Simulation summary

In2Ga3AlAs6 (space group Pmm2), neutral In-on-Ga antisite defect (site 2 of 2), 48-site supercell, all Δμ = 0 relative to the elemental phases / PBEsol+D3(BJ) (remark: doubtful: it includes the strain energy of another functional's geometry) / formation energy E_f 0.24 eV
Mg2Pd9In (space group P4/mmm), neutral Mg-on-Pd antisite defect (site 3 of 4), 24-site supercell, all Δμ = 0 relative to the elemental phases / r²SCAN+SOC (remark: doubtful: it includes the strain energy of another functional's geometry) / formation energy E_f -0.88 eV
KAuS3 (space group C2/c), neutral K vacancy, 30-site supercell, all Δμ = 0 relative to the elemental phases / PBEsol / formation energy E_f 3.12 eV
lead(II) selenide (PbSe) (space group P-3m1), neutral Se vacancy, 36-atom host supercell, Pb-rich regime / LDA (remark: doubtful) / formation energy E_f 0.81 eV
Sc4PtAu3 (space group Pmmm), neutral Pt vacancy, 32-site supercell, all Δμ = 0 relative to the elemental phases / SOGGA (remark: doubtful: it includes the strain energy of another functional's geometry) / formation energy E_f 2.65 eV
ordered Cd0.125Zn0.875O (space group Pmm2), neutral Zn vacancy (site 4 of 4), 32-site supercell, all Δμ = 0 relative to the elemental phases / r2SCAN / formation energy E_f 6.14 eV
Ba2Mg3Zn (space group R-3m), neutral O interstitial, 24-atom cell, from the pure elements / HSE06 (remark: doubtful: it includes the strain energy of another functional's geometry) / formation energy E_f -4.53 eV
PtV2Te6, neutral Pt-on-vanadium antisite defect in a sheet, 27-site supercell, all Δμ = 0 relative to the elemental phases / MS-B86bl (remark: doubtful: it includes the strain energy of another functional's geometry) / formation energy E_f -0.21 eV
Cs3SnPSe7 (space group P-1), neutral Se vacancy (site 4 of 7), 24-atom cell, from the pure elements / HSE06 (remark: doubtful: it includes the strain energy of another functional's geometry) / formation energy E_f 0.70 eV
TiTa5C3 (space group R3), neutral Ti vacancy, 36-site supercell, all Δμ = 0 relative to the elemental phases / r²SCAN+D3(BJ) / formation energy E_f 5.92 eV
NbWMo2 (space group P4/mmm), neutral Mo-on-Nb antisite defect, 32-site supercell, all Δμ = 0 relative to the elemental phases / PET-MAD-S 1.6 (machine-learned potential) / formation energy E_f 0.26 eV
Sc3CAs (space group Cmcm), neutral C vacancy, 30-site supercell, all Δμ = 0 relative to the elemental phases / PBEsol / formation energy E_f 1.42 eV
Ti4FeZn (space group P4/mmm), neutral Ti vacancy (13-fold site), 24-site supercell, all Δμ = 0 relative to the elemental phases / optB86b-vdW (remark: doubtful: it includes the strain energy of another functional's geometry) / formation energy E_f 3.52 eV
Ga3Al3PAs5 (space group P1), neutral Ga-on-Al antisite defect (site 2 of 3), 24-site supercell, all Δμ = 0 relative to the elemental phases / AM05 (remark: doubtful: it includes the strain energy of another functional's geometry) / formation energy E_f 0.16 eV
ordered Ta0.125Nb0.875 (space group I4/mmm), neutral N in an interstitial position, 32-atom host supercell, Ta-rich regime / LDA (remark: doubtful: it includes the strain energy of another functional's geometry) / formation energy E_f -3.73 eV
Ti3NbGe8 (space group C222), neutral Ge vacancy (next to 5 Ge, 1 Nb and 4 Ti), 24-atom cell, from the pure elements / r2SCAN / formation energy E_f 1.45 eV
In8P6AsSb (space group Pm), neutral interstitial In, 32-site supercell, all Δμ = 0 relative to the elemental phases / vdW-DF (remark: doubtful: it includes the strain energy of another functional's geometry) / formation energy E_f 3.86 eV
Sr4Pt3Ga (space group Pmm2), neutral Ga-on-Pt antisite defect (next to 2 Ga), 32-site supercell, all Δμ = 0 relative to the elemental phases / r2SCAN / formation energy E_f 1.23 eV
CsScHgF6 (space group P312), neutral O in an interstitial position, 27-site supercell, all Δμ = 0 relative to the elemental phases / r²SCAN+D3(BJ)-ATM / formation energy E_f 2.22 eV
CaCuO2 (space group Cmmm), neutral Cu vacancy (10-fold site), 32-site supercell, all Δμ = 0 relative to the elemental phases / BEEF-vdW (remark: doubtful: it includes the strain energy of another functional's geometry) / formation energy E_f 0.32 eV
Cd5HgTe6 (space group P1), neutral Hg-on-Te antisite (site 1 of 6), 24-atom cell, from the pure elements / PET-OMat-S (machine-learned potential) / formation energy E_f 2.32 eV
Sr3AsClBr2 (space group P4/mmm), neutral Br-on-Cl antisite, 28-atom cell, from the pure elements / HSE06 (remark: doubtful: it includes the strain energy of another functional's geometry) / formation energy E_f 0.31 eV
CuGaCl2I2 (space group P1), neutral I vacancy (site 2 of 2), 36-site supercell, all Δμ = 0 relative to the elemental phases / SCAN+rVV10 (remark: doubtful: it includes the strain energy of another functional's geometry) / formation energy E_f 2.46 eV
Cd4AsSe2I (space group I-42m), neutral Cd vacancy, 32-atom cell, from the pure elements / LDA (remark: doubtful: it includes the strain energy of another functional's geometry) / formation energy E_f 2.76 eV